ruthenium (0001) surface, bare before adsorption, with 15.9 × 10¹⁴ H atoms/cm² adsorbed (A = 0.76 nm² per surface cell) was studied in r²SCAN+rVV10 (remark: from a provisional projection), where its average H-Ru ICOHP for added H at an fcc hollow site bonded to 3 Ru equals -1.60 eV and its average ICOBI-derived bond order between an added H atom in an fcc hollow and its 3 bonded Ru neighbors equals 0.23.